First-principles data

compound & space group & system & method & remark & result \\
\hline
La-Ta co-doped m-Hf$_{0.5}$Zr$_{0.5}$O$_2$ (P21/c), 12.5 cat% La and 12.5 cat% Ta & - & stress-free, one quasi-random Hf12Zr12La4Ta4O64 cell & GGA-PBEsol & not checked against measurements; the polar phase is strongly distorted & energy difference from the polar Pca2_1 phase, E − E(Pca2_1) -13.0 meV per formula unit \\
amorphous gallium-zinc oxide (2:1 Ga:Zn) & - & O atom (bonded to 2 Ga and 1 Zn at 1.80 to 1.99 Å), defect-free, quenched sample 2 & HSE06 on r2SCAN geometries & such values missed their lab check; a learned potential made the glass & ¹⁷O quadrupole coupling C_Q (eQV_zz/h) 6.39 MHz \\
wurtzite ZnO co-doped with Na (4.17% of cation sites) and Ga (4.17% of cation sites) & - & stress-free, one quasi-random Zn44Na2Ga2O48 cell & r²SCAN & not checked against measurements & longitudinal sound velocity v$_{33}$^D 6.39 km s⁻¹ \\
La,Y-codoped t-Hf$_{0.5}$Zr$_{0.5}$O$_2$ (P42/nmc) with 3.12% La and 3.12% Y on the cation sublattice and 1.56% of O sites vacant for charge compensation & - & stress-free, one quasi-random Hf15Zr15LaYO63 cell & r2SCAN+rVV10 & the tetragonal cell is distorted, and is tetragonal only on average & Bader charge of La (average) 2.14 e; Bader charge of Hf (average) 2.73 e; Bader charge of Zr (average) 2.69 e; Bader charge of Y (average) 2.27 e; Bader charge of O (average) -1.36 e \\
bixbyite In2O3 & Ia-3 & P on O's site, net spin 1 μB at charge +2 and 0 μB at charge +1 & DD-r2SCAN & it has rearranged away from the named sites; one charge is never the lowest (negative U); the host also self-traps holes; from an extrapolated curve; such barriers missed their lab check, and real ones can be far lower & classical activation energy for hole capture at charge +1, from the CC diagram 0.55 eV \\
gas-phase reaction Ru(dmp)2 → Ru(dmp) + dmp & - & dmp: 3-dimethylaminopropyl & a collision-limit estimate on PBE0-D3(BJ) & not checked against measurements; a ground state's spin is unsure & log10 of an upper bound on the high-pressure rate constant in s⁻¹ at 200 °C -18.0; log10 of an upper bound on the high-pressure rate constant in s⁻¹ at 300 °C -10.9; log10 of an upper bound on the high-pressure rate constant in s⁻¹ at 400 °C -5.9 \\
two-atom system of uncharged K and Tl in free space & - & lowest electronic state found, classical scattering by the repulsive part of the potential, by centre-of-mass energy & scalar-relativistic CCSD(T) & not checked against measurements & momentum-transfer cross section at 100 eV 4.87 Å²; momentum-transfer cross section at 300 eV 2.93 Å²; momentum-transfer cross section at 1000 eV 1.57 Å²; momentum-transfer cross section at 3000 eV 0.815 Å² \\
monoclinic hafnium(IV) oxide & - & substitutional Bi impurity at the Hf site, net spin 1 μB at charge 0 and 0 μB at charge -1 & r2SCAN + one-dimensional multiphonon theory with HSE06 coupling & one charge is never the lowest (negative U); the host also self-traps holes; other routes probably dominate; such values missed their lab check badly, and real capture can be far faster & hole-capture cross section of the -1 charge state at 300 K, direct multiphonon process 1e-17 cm² \\
underdense amorphous InGaZnO$_4$ of density 5.24 g/cm³ & - & O atom (bonded to 1 In, 1 Ga and 1 Zn at 1.84 to 2.05 Å), defect-free, quenched sample 7 & LAK on r2SCAN geometries & such values missed their lab check; a learned potential made the glass & ¹⁷O quadrupole coupling C_Q (eQV_zz/h) 4.47 MHz \\
the reaction Al(N(CH3)2)3F* → Al(N(CH3)2)2F* + N(CH3)2* on Al/Rh-terminated RhAl(110) & - & - & r2SCAN+rVV10//rev-vdW-DF2 & the same calculation in rev-vdW-DF2 missed its lab check; DFT didn't follow the whole path & activation energy from the adsorbed reactant 0.53 eV \\
SiH4 adsorbed on fluorinated hexagonal La2O3(0001), with 15.0 F per nm² & - & coverage 0.83 per nm², intact & rev-vdW-DF2//r2SCAN+rVV10 & not checked against measurements; one of several forms of this termination; the surface is metastable, as it has a lower form & adsorbate binding energy E$_b$ (more negative = stronger binding) -0.24 eV \\
1T-hafnium(IV) sulfide & P-3m1 & substitutional Si impurity at the Hf site & r2SCAN+rVV10 with HSE06 band edges & a charge may not be stable; a further charge may be stable & highest stable charge state 2 e; lowest stable charge state q -2 e \\
Ir/Ti(0001) (single adatom) & - & - & transition-state theory on PBEsol & the same calculation in r2SCAN+rVV10 missed its lab check on barriers; the program warned about an electronic state & hopping rate per path in the easiest direction at 25 °C 5.6e+06 s⁻¹; hopping rate per path in the easiest direction at 100 °C 7.3e+07 s⁻¹; hopping rate per path in the easiest direction at 250 °C 1.4e+09 s⁻¹; hopping rate per path in the easiest direction at 400 °C 7.1e+09 s⁻¹ \\
gas-phase dissociative electron attachment e⁻ + MoCp(allyl)(CO)2 → MoCp(allyl)(CO)⁻ + CO & - & - & B2GP-PLYP-D3(BJ)//ωB97X-D3(BJ) & not checked against measurements & thermochemical threshold at 0 K 0.94 eV \\
beta-Ga2O3 & C2/m & Fe on Ga's site next to interstitial H, charge +1, spin 5/2, on the Ga site with 6 O at a mean 2.00 Å, about Cs symmetry, nucleus: O with 3 Ga at 1.86 to 2.08 Å and 1 Fe at 2.13 Å, 2.13 Å from the atom with the most spin, mean of 2 alike & HSE & - & a$_{iso}$(¹⁷O) -9.40 MHz; anisotropic part b of the ¹⁷O hyperfine interaction (A∥ = a$_{iso}$ + 2b) -2.55 MHz; C$_Q$(¹⁷O) -2.65 MHz; asymmetry of the EFG tensor 0.32; spin density integrated over the atom's Voronoi cell 0.070 electrons; net s-electron spin within the atom's projector augmented-wave sphere 0.006 electrons \\
α-cristobalite SiO2(101) with 4.9 single silanols per nm² & - & Br atom (in Br2HHfO; bonded to Hf; one of 2 alike) of the adsorbed product of the step O-HfBr3* + H2O → O-HfBr2(OH)* + HBr (earlier: HfBr4 binds at O-H and loses Br as HBr), coverage 0.61 per nm² & r2SCAN on r2SCAN+rVV10 geometries & the product may have lower forms & net Bader charge of the bromine atom in the ground state -0.60 e; Bader atomic charge q(Br) in the core-hole final state, hole charge counted 0.14 e; Bader electrons gained by the adsorbate upon core-hole creation (overestimates the charge transfer) 0.13; initial-state Br 3d5/2 CLS range over like atoms (max − min) 0.32 eV \\
second intermediate in the aqueous cleavage of the Si-N bond of SiF3-N(SiH3)2 (a cluster model of silicon nitride) by HF2⁻ with NH4⁺ & - & 3 further explicit waters, etchant at 1 mol/L, its parts already together, associative path; at this point: adduct & B3LYP-D4/C-PCM & - & silicon–nitrogen separation along the bond to the leaving group 1.816 angstrom \\
elementary step CCCHCC* → CHCC* + C2* on NiAl(110) with mixed Al/Ni termination & - & - & harmonic transition-state theory on RPBE//rev-vdW-DF2 & - & log10(k$_f$/s⁻¹) at 200 °C -4.8; log10(k$_f$/s⁻¹) at 300 °C -1.6; log10(k$_f$/s⁻¹) at 400 °C 0.6; log10(k$_{rev}$/s⁻¹) at 300 °C, per site at unit coverages 2.8 \\
the gas-phase dissociative electron attachment e⁻ + Ru(EtCp)Me(CO) → Ru(EtCp)(CO) + CH3⁻ & - & - & r2SCAN-D4//ωB97X-D3(BJ) & not checked against measurements & thermochemical threshold at 0 K 2.52 eV \\
unsupported (101) nanosheet comprising 6 cationic layers of t-HfO$_2$ (P42/nmc) & - & indexed on a 3.6 × 3.6 × 5.2 Å cell, bare, doped with 1 Al for Hf and 1 interstitial H per 45 Å² cell, dopants in the outermost cation layer & r2SCAN+rVV10 & this method missed its lab check; includes the doped film's leaving its phase; the doped film is only metastable with the dopants in the middle & energy change on moving Al from the slab center to the given site (negative if downhill) -2.259 eV per Al \\
the gas-phase dissociative ionization e⁻ + IrCl2Br → IrCl2 + Br⁺ + 2 e⁻ & - & - & B2GP-PLYP-D3(BJ)//ωB97X-D3(BJ) & not checked against measurements & thermochemical threshold at 0 K 13.78 eV \\
interstitial H near the Si$_3$N$_4$/Al$_{0.25}$Ga$_{0.75}$N interfaces on both polar faces & - & 1.2 Å into the Al0.25Ga0.75N from interface 1, the metal face, (0001), of Al0.25Ga0.75N against Si3N4, bonded to 1 N at charge +1, bonded to 2 Al + 1 Ga at charge -1 & HSE & one site in one model; the H stays a proton, with its electrons on the stack's own atoms; this method missed its lab check & Fermi contact coupling of 69Ga at the atom carrying the most spin, charge state 0 1388.6 MHz \\
Y$_3$Al$_5$O$_{12}$ garnet & - & P in an interstitial position & r2SCAN with HSE06 band edges & a lower state may be missing & highest stable charge state 5 e \\
cyclo[CCH$_2$CH$_2$CHCHCH$_2$CH$_2$CH]_ads → cyclo[CCH$_2$CH$_2$CHCHCHCH$_2$CH]_ads + H_ads at the rhodium (211) surface & - & - & rev-vdW-DF2 & not checked against measurements & ΔE$_r$ (each adsorbed species calculated separately) -0.31 eV \\
otherwise clean Si(001)-2×1, with its top layer of Ge & - & reaction CH(CH3)2* → H* + C3H6(g) (β-hydride elimination; the group's β H atom goes to a surface Ge atom that is two bonds from its site) at the two atoms of one dimer (Ge-CH(CH3)2 and Ge-H), 2.36 nm² cell & r2SCAN+rVV10 & its k-points omit Γ, so the gap may be too wide & pre-reaction HOMO level of the slab relative to E$_{vac}$ -5.18 eV; E$_{LUMO}$ of the slab vs. vacuum (before the step) -4.28 eV \\
amorphous-phase HfSiO$_4$ & - & reaction Hf-O + H2O → Hf-OH + H-O of one molecule with one Hf-O bond, at one 2.01 Å bond picked for a low transition state, with the attacked Hf bonded to 6 O, and the leaving O to 1 Si and 1 Hf at an angle of 103° to the bond, at the transition state & r2SCAN+rVV10 & a learned potential made the glass; other bonds change too; the attacked bond doesn't fully break & imag. freq. (rest of host fixed) 316 1/cm; interatomic distance from the attacked Hf center to the leaving-group O 2.20 angstrom; Hf(attacked)–O(molecule) distance 2.46 angstrom; distance d(O–H) between the molecule's O and the H being transferred 1.16 angstrom; O(leaving)–H(transferred) distance 1.28 angstrom \\
interstitial C at the asymmetric 48.9° grain boundary (1 -4 0)/(-10 -2 7) (Σ51) in bcc Mo & - & site ranked 50 of 123 from the most stable by a learned potential, 0.81 solute atoms per nm² & r²SCAN & - & shortest C–Mo interatomic distance 2.08 angstrom; carbon solute charge by Bader partitioning -1.49 e; volume of the C solute's Voronoi cell 10.9 Å3 \\
perovskite SrTiO3 with 1 Zn for Ti and 2 Nb for Ti in 4 formula units & - & lowest arrangement found, stress-free, space group P1 & r2SCAN+rVV10 & not checked against measurements & mean distance between strontium and its coordinating neighbours 2.725 angstrom; shortest Sr bond length 2.528 angstrom; ECoN(Sr) 10.0; largest deviation of Sr from its ideal lattice site 0.17 angstrom; mean distance between niobium and its coordinating neighbours 1.973 angstrom; shortest Nb bond length 1.920 angstrom \\
two-atom system of uncharged Mo and Au in free space & - & lowest electronic state found, spin-unrestricted & scalar-relativistic LDA & unlike r2SCAN's & twice the total spin projection (2S_z) at 0.7 Å 3; twice the total spin projection (2S_z) at 1.5 Å 3 \\
In-Ga-Zn oxide (amorphous, 1:3:6 metal atomic ratio) & - & O atom (bonded to 1 Ga and 3 Zn; 3.95 Å from the defect) at interstitial H (charge +1; as a hydroxyl; nearest metals Zn at 2.4 Å, Zn at 2.5 Å, Zn at 2.7 Å, Ga at 2.9 Å and In at 2.9 Å) & LAK on r2SCAN geometries & such values missed their lab check; a learned potential made the glass & ¹⁷O quadrupole coupling C_Q (eQV_zz/h) 3.09 MHz \\
Al & Fm-3m & jump of one solute Fe atom into a neighboring Al vacancy, 2.83 Å jump with fractional vector 0, 0.5, 0.5 & PBEsol + a wind-force scattering model & the same calculation in r2SCAN missed its lab check; the functionals differ widely & wind effective charge–resistivity product K for current along the hop direction (negative if the atom is pushed with the electrons) -730 μΩ·cm \\
amorphous In-Ga-Zn oxide (In:Ga:Zn = 5:1:3) & - & In atom (bonded to 6 O; 2.93 Å from the defect) at interstitial H (charge -1; as a hydroxyl; nearest metals Zn at 2.4 Å, In at 2.5 Å, In at 2.6 Å, In at 2.9 Å and In at 3.1 Å) & r²SCAN & such values missed their lab check, which had only other elements; a learned potential made the glass; it may ionize in a larger cell; metals trap two of the electrons, and in HSE06 such forms are almost never as stable as charge +1; includes a lasting rearrangement of the glass & ¹¹⁵In nuclear quadrupole coupling constant (C_Q) 117 MHz; asymmetry η$_Q$ of the quadrupole coupling tensor 0.72 \\